Crystal  Case  Functional  Remark  Result
amorphous oxide with a metal composition of In:Ga:Zn = 10:1:1  O atom (bonded to 3 In and 1 Ga; 2.72 Å from the defect) at an O vacancy holding two H (charge 0; as two H on metals; the missing O was bonded to 2 Ga and 1 Zn; nearest metals Ga at 1.6 Å, Ga at 2.1 Å, Zn at 2.1 Å, Ga at 3.2 Å and In at 3.5 Å)  r²SCAN  such values missed their lab check; a learned potential made the glass; includes a lasting rearrangement of the glass  quadrupole coupling C_Q of ¹⁷O -1.75 MHz; field-gradient asymmetry η 0.76
amorphous oxide with a metal composition of In:Ga:Zn = 1:2:1  O atom (bonded to 1 In, 1 Ga and 1 Zn at 1.83 to 2.16 Å), defect-free, quenched sample 5  r²SCAN  such values missed their lab check; a learned potential made the glass  quadrupole coupling C_Q of ¹⁷O 6.38 MHz; field-gradient asymmetry η 0.52
gallium zinc oxide (amorphous, 1 Ga per 5 Zn)  O atom (bonded to 4 Zn; 3.77 Å from the defect) at interstitial H (charge +1; as a hydroxyl; nearest metals Zn at 2.5 Å, Zn at 2.5 Å, Ga at 2.7 Å, Zn at 2.9 Å and Zn at 3.3 Å)  r²SCAN  such values missed their lab check; a learned potential made the glass  quadrupole coupling C_Q of ¹⁷O 1.49 MHz; field-gradient asymmetry η 0.74
gallium zinc oxide (amorphous, 2 Ga per 1 Zn)  O atom (bonded to 3 Ga; 3.60 Å from the defect) at interstitial H (charge +1; as a hydroxyl; nearest metals Ga at 2.4 Å, Zn at 2.5 Å, Zn at 2.6 Å, Ga at 2.7 Å and Ga at 3.0 Å)  r²SCAN  such values missed their lab check; a learned potential made the glass; includes a lasting rearrangement of the glass  quadrupole coupling C_Q of ¹⁷O 4.08 MHz; field-gradient asymmetry η 0.23
indium gallium oxide (amorphous, 2 In per 1 Ga)  O atom (neighbours Ga at 1.82 Å (which has 5 O), In at 2.09 Å (5 O), In at 2.31 Å (6 O); 2.55 Å from the defect) at interstitial H (charge -1; as H on metal; nearest metals Ga at 1.7 Å, In at 1.9 Å, Ga at 3.0 Å, In at 3.2 Å and In at 3.4 Å)  LAK on r2SCAN geometries  such values missed their lab check; a learned potential made the glass; the structure isn't a minimum in HSE06; usually not the lowest form at this charge  quadrupole coupling C_Q of ¹⁷O 5.04 MHz; field-gradient asymmetry η 0.36
indium gallium oxide (amorphous, 1 In per 1 Ga)  O atom (bonded to 1 In and 2 Ga; to 2 In and 1 Ga without the defect; 3.58 Å from the defect) at an O vacancy with one H 3.3 Å away (charge -1; as H on metal; the missing O was bonded to 1 In and 2 Ga; the metals nearest to the vacant site are In at 1.5 Å, Ga at 1.7 Å, Ga at 2.7 Å, Ga at 3.5 Å and In at 3.7 Å)  r²SCAN  such values missed their lab check; a learned potential made the glass; metals trap two of the electrons, and in HSE06 such forms are almost never as stable as charge +1  quadrupole coupling C_Q of ¹⁷O 4.01 MHz; field-gradient asymmetry η 0.31
amorphous oxide with a metal composition of In:Ga:Zn = 5:1:6  O atom (bonded to 1 In, 1 Ga and 2 Zn; 3.51 Å from the defect) at interstitial H (charge -1; as a hydroxyl; nearest metals Zn at 2.6 Å, In at 2.7 Å, Ga at 2.8 Å, In at 2.9 Å and In at 2.9 Å)  HSE06 on r2SCAN geometries  such values missed their lab check; a learned potential made the glass; it may ionize in a larger cell; metals trap two of the electrons, and in HSE06 such forms are almost never as stable as charge +1  quadrupole coupling C_Q of ¹⁷O -4.95 MHz
amorphous oxide with a metal composition of In:Ga:Zn = 2:1:2  O atom (bonded to 2 Ga and 1 Zn; 2.52 Å from the defect) at an O vacancy (charge +2; the missing O was bonded to 2 In and 1 Zn; nearest metals In at 2.2 Å, In at 2.3 Å, Zn at 2.5 Å, Zn at 2.9 Å and Ga at 3.5 Å)  LAK on r2SCAN geometries  such values missed their lab check; a learned potential made the glass  quadrupole coupling C_Q of ¹⁷O 4.99 MHz
amorphous In-Zn oxide (In:Zn = 2:1)  O atom (bonded to 3 In and 1 Zn; 3.81 Å from the defect) at interstitial H (charge -1; as H on metal; nearest metals Zn at 1.8 Å, In at 1.9 Å, Zn at 2.3 Å, Zn at 2.9 Å and In at 3.5 Å)  r²SCAN  such values missed their lab check; a learned potential made the glass; usually not the lowest form at this charge; the sign means little, as η is near 1  quadrupole coupling C_Q of ¹⁷O 2.93 MHz; field-gradient asymmetry η 0.94
indium gallium oxide (amorphous, 3 In per 1 Ga)  O atom (bonded to 2 In and 1 Ga; to 2 In and 2 Ga without the defect; 3.59 Å from the defect) at interstitial H (charge -1; as a hydroxyl; nearest metals Ga at 2.4 Å, In at 2.6 Å, In at 2.7 Å, In at 2.8 Å and In at 2.9 Å)  LAK on r2SCAN geometries  such values missed their lab check; a learned potential made the glass; metals trap two of the electrons, and in HSE06 such forms are almost never as stable as charge +1; includes a lasting rearrangement of the glass  quadrupole coupling C_Q of ¹⁷O 3.61 MHz
indium gallium oxide (amorphous, 1 In per 2 Ga)  O atom (bonded to 2 In and 2 Ga; 2.96 Å from the defect) at an O vacancy holding one H (charge -1; as H on metal; the missing O was bonded to 2 Ga; nearest metals Ga at 1.4 Å, Ga at 1.7 Å, Ga at 2.6 Å, In at 2.9 Å and In at 3.5 Å)  r²SCAN  such values missed their lab check; a learned potential made the glass; metals trap two of the electrons, and in HSE06 such forms are almost never as stable as charge +1; the sign means little, as η is near 1  quadrupole coupling C_Q of ¹⁷O -2.98 MHz; field-gradient asymmetry η 0.98
amorphous oxide with a metal composition of In:Ga:Zn = 3:2:1  O atom (bonded to 1 In and 2 Ga; 2.50 Å from the defect) at an O vacancy holding one H (charge +1; as H on metal; the missing O was bonded to 1 In, 1 Ga and 1 Zn; nearest metals Ga at 1.8 Å, Zn at 1.9 Å, In at 2.3 Å, Ga at 3.2 Å and Ga at 3.5 Å)  HSE06 on r2SCAN geometries  such values missed their lab check; a learned potential made the glass  quadrupole coupling C_Q of ¹⁷O 5.93 MHz
amorphous oxide with a metal composition of In:Ga:Zn = 3:1:1  O atom (bonded to 3 In and 1 Zn; 3.13 Å from the defect) at an O vacancy with one H 2.7 Å away (charge -1; as H on metal; the missing O was bonded to 2 In and 1 Ga; the metals nearest to the vacant site are In at 1.5 Å, Ga at 1.7 Å, In at 2.9 Å, Zn at 3.2 Å and In at 3.3 Å)  LAK on r2SCAN geometries  such values missed their lab check; a learned potential made the glass; metals trap two of the electrons, and in HSE06 such forms are almost never as stable as charge +1; includes a lasting rearrangement of the glass  quadrupole coupling C_Q of ¹⁷O 2.19 MHz
amorphous oxide with a metal composition of In:Ga:Zn = 2:3:1  O atom (bonded to 1 In, 2 Ga and 1 Zn; 2.89 Å from the defect) at interstitial H (charge -1; as a hydroxyl; nearest metals Ga at 2.5 Å, In at 2.7 Å, Ga at 2.9 Å, In at 2.9 Å and Ga at 3.1 Å)  r²SCAN  such values missed their lab check; a learned potential made the glass; metals trap two of the electrons, and in HSE06 such forms are almost never as stable as charge +1  quadrupole coupling C_Q of ¹⁷O 4.08 MHz; field-gradient asymmetry η 0.66
gallium zinc oxide (amorphous, 5 Ga per 1 Zn)  O atom (of a hydroxyl; neighbours Ga at 1.91 Å (which has 4 O), Zn at 1.98 Å (4 O), Zn at 2.24 Å (5 O); H at 1.005 Å; 1.01 Å from the defect) at an O vacancy holding two H (charge +2; as one H on metal and a hydroxyl; the missing O was bonded to 3 Ga; nearest metals Ga at 1.8 Å, Ga at 1.8 Å, Ga at 2.5 Å, Ga at 3.3 Å and Ga at 3.4 Å)  r²SCAN  such values missed their lab check; a learned potential made the glass  quadrupole coupling C_Q of ¹⁷O -3.37 MHz; field-gradient asymmetry η 0.85
amorphous oxide with a metal composition of In:Ga:Zn = 1:4:1  O atom (bonded to 2 Ga and 1 Zn; 3.62 Å from the defect) at interstitial H (charge +1; as a hydroxyl; nearest metals Ga at 2.4 Å, Ga at 2.4 Å, Ga at 2.8 Å, Zn at 3.0 Å and Ga at 3.1 Å)  r²SCAN  such values missed their lab check; a learned potential made the glass  quadrupole coupling C_Q of ¹⁷O 5.85 MHz; field-gradient asymmetry η 0.72
amorphous oxide with a metal composition of In:Ga:Zn = 4:1:1  O atom (bonded to 4 In; to 3 In without the defect; 3.37 Å from the defect) at interstitial H (charge -1; as a hydroxyl; nearest metals In at 2.5 Å, In at 2.7 Å, In at 2.8 Å, In at 3.2 Å and In at 3.3 Å)  LAK on r2SCAN geometries  such values missed their lab check; a learned potential made the glass; metals trap two of the electrons, and in HSE06 such forms are almost never as stable as charge +1; includes a lasting rearrangement of the glass; the sign means little, as η is near 1  quadrupole coupling C_Q of ¹⁷O 2.10 MHz
gallium zinc oxide (amorphous, 1 Ga per 1 Zn)  O atom (bonded to 2 Ga and 1 Zn; 2.92 Å from the defect) at an O vacancy holding one H (charge +1; as H on metal; the missing O was bonded to 2 Ga and 1 Zn; nearest metals Ga at 1.8 Å, Zn at 2.0 Å, Ga at 3.1 Å, Ga at 3.5 Å and Zn at 3.6 Å)  HSE06 on r2SCAN geometries  such values missed their lab check; a learned potential made the glass  quadrupole coupling C_Q of ¹⁷O 4.69 MHz
amorphous form of In2O3  O atom (bonded to 4 In; 3.38 Å from the defect) at an O vacancy (charge +2; the missing O was bonded to 3 In; nearest metals In at 2.2 Å, In at 2.4 Å, In at 2.6 Å, In at 3.0 Å and In at 3.4 Å)  HSE06 on r2SCAN geometries  such values missed their lab check; a learned potential made the glass  quadrupole coupling C_Q of ¹⁷O 1.81 MHz
amorphous oxide with a metal composition of In:Ga:Zn = 2:1:3  O atom (bonded to 1 In, 2 Ga and 1 Zn; 2.96 Å from the defect) at an O vacancy holding one H (charge -1; as H on metal; the missing O was bonded to 3 In; nearest metals In at 2.1 Å, In at 2.6 Å, In at 2.6 Å, Ga at 2.6 Å and Ga at 3.1 Å)  HSE06 on r2SCAN geometries  such values missed their lab check; a learned potential made the glass; the structure isn't a minimum in HSE06; it may ionize in a larger cell; metals trap two of the electrons, and in HSE06 such forms are almost never as stable as charge +1  quadrupole coupling C_Q of ¹⁷O -2.43 MHz
indium zinc oxide (amorphous, 1 In per 3 Zn)  O atom (bonded to 1 In and 3 Zn; 2.96 Å from the defect) at an O vacancy with one H 3.5 Å away (charge -1; as H on metal; the missing O was bonded to 1 In and 3 Zn; the metals nearest to the vacant site are Zn at 1.5 Å, Zn at 2.0 Å, Zn at 2.1 Å, In at 2.1 Å and In at 3.5 Å)  HSE06 on r2SCAN geometries  such values missed their lab check; a learned potential made the glass; it may ionize in a larger cell; metals trap two of the electrons, and in HSE06 such forms are almost never as stable as charge +1  quadrupole coupling C_Q of ¹⁷O -2.71 MHz
indium zinc oxide (amorphous, 5 In per 1 Zn)  O atom (bonded to 4 In at 2.14 to 2.31 Å), defect-free, quenched sample 7  HSE06 on r2SCAN geometries  such values missed their lab check; a learned potential made the glass  quadrupole coupling C_Q of ¹⁷O 2.00 MHz
indium zinc oxide (amorphous, 1 In per 1 Zn)  O atom (of a hydroxyl; neighbours In at 2.20 Å (which has 6 O), In at 2.22 Å (6 O), In at 2.37 Å (6 O); H at 1.020 Å; 1.02 Å from the defect) at interstitial H (charge -1; as a hydroxyl; nearest metals In at 2.5 Å, In at 2.5 Å, In at 2.7 Å, Zn at 2.8 Å and In at 2.9 Å)  LAK on r2SCAN geometries  such values missed their lab check; a learned potential made the glass; it may ionize in a larger cell; metals trap two of the electrons, and in HSE06 such forms are almost never as stable as charge +1  quadrupole coupling C_Q of ¹⁷O -4.86 MHz; field-gradient asymmetry η 0.21
indium zinc oxide (amorphous, 1 In per 2 Zn)  O atom (bonded to 1 In and 3 Zn; 2.93 Å from the defect) at an O vacancy holding one H (charge +1; as H on metal; the missing O was bonded to 2 In and 2 Zn; nearest metals Zn at 1.9 Å, In at 2.1 Å, In at 2.2 Å, Zn at 2.7 Å and Zn at 3.4 Å)  r²SCAN  such values missed their lab check; a learned potential made the glass; includes a lasting rearrangement of the glass  quadrupole coupling C_Q of ¹⁷O -2.09 MHz; field-gradient asymmetry η 0.68